Simulation summary

the gas-phase protolysis SiCl(CH3)3 + CH3C(O)OH → SiCl(CH3)2(OC(CH3)(O)) + CH4 was studied in transition-state theory with Eckart tunneling on ωB97M-V//ωB97X-D3(BJ) (remark: this method missed its lab check on rates), where its log₁₀ of the rate coefficient in cm³ molecule⁻¹ s⁻¹ at 100 °C in the high-pressure limit equals -35.6, its log₁₀ of the rate coefficient in cm³ molecule⁻¹ s⁻¹ at 200 °C in the high-pressure limit equals -31.4, its log₁₀ of the rate coefficient in cm³ molecule⁻¹ s⁻¹ at 300 °C in the high-pressure limit equals -28.7 and its log₁₀ of the rate coefficient in cm³ molecule⁻¹ s⁻¹ at 400 °C in the high-pressure limit equals -26.7. Within transition-state theory with Eckart tunneling on r2SCAN-D4//ωB97X-D3(BJ), the gas-phase addition pathway from CrO₂Cl₂ + BCl₃ to CrO(BCl₂O)Cl₃ (remark: not checked against measurements; part of the path wasn't followed, so the barrier may be higher; may be far slower at low pressure) is found to have a log₁₀ of the rate coefficient in cm³ molecule⁻¹ s⁻¹ at 100 °C in the high-pressure limit of -21.3, a log₁₀ of the rate coefficient in cm³ molecule⁻¹ s⁻¹ at 200 °C in the high-pressure limit of -20.0, a log₁₀ of the rate coefficient in cm³ molecule⁻¹ s⁻¹ at 300 °C in the high-pressure limit of -19.1 and a log₁₀ of the rate coefficient in cm³ molecule⁻¹ s⁻¹ at 400 °C in the high-pressure limit of -18.5.